DFT results

crystal	space group	case	functional	remark	result
Al6N5P	Cm	neutral Al vacancy (site 1 of 6), 36-atom cell	GGA-PBE	-	total magnetization of the cell 0.999 μB; maximum local spin moment 0.396 μB
AlGaMgO4	R3m	(11-20) surface plane, 7.9 Å film	BLYP	doubtful: it includes the strain energy of another functional's geometry	surface energy 0.81 J/m^2